Computed values

formula	system	theory	remark	¹⁷O QCC (C_Q) [MHz]	quadrupolar asymmetry parameter ηQ
low-density a-InGaZnO₄ model with ρ = 5.24 g·cm⁻³	O atom (of a hydroxyl; neighbours Zn at 2.03 Å (which has 4 O), Zn at 2.11 Å (4 O), Zn at 2.12 Å (4 O); H at 0.971 Å; 0.97 Å from the defect) at interstitial H (charge +1; as a hydroxyl; nearest metals Zn at 2.5 Å, Zn at 2.6 Å, Zn at 2.6 Å, In at 2.7 Å and In at 3.2 Å)	LAK on r2SCAN geometries	such values missed their lab check; a learned potential made the glass; includes a lasting rearrangement of the glass	-6.21	0.55